DFT results

ordered Sn0.5Ge0.5Te in P2/m by AMSET without the carriers' screening of phonons (r2SCAN's bands fitted to HSE06's, with spin-orbit coupling) => 1/τ_POP (electrons, pure crystal, 900 K) 71.3 per ps